Computed values

r2SCAN+rVV10 run on pristine copper (100) substrate, Si atom (in SiH2; bonded to 2 H, and to 4 Cu of the surface) of reacted SiH4 (split into SiH2 (on Cu) and 2 × H (on Cu)), surface coverage 0.99 nm⁻² (remark: other products may be lower) finished: smallest bonded Si–H distance = 1.48 Å, longest Si–H bond = 1.61 Å, shortest adsorbate–surface Si–Cu distance = 2.38 Å, maximum Si–Cu bond distance to the substrate = 2.46 Å, height above the topmost non-hydrogen atom of the adsorbate-free surface = 1.6 Å